When Al4IrF15 (R-3c) is calculated with r²SCAN, the bond length of adsorbed CO is 1.134 angstrom. We ran r²SCAN on the (100) face of PdAl4F15 (C2, #5) and found that its bond length of adsorbed CO is 1.121 angstrom. We ran r²SCAN on the (010) face of CrSnF7 (Imma, #74) and found that its bond length of adsorbed CO is 1.118 angstrom.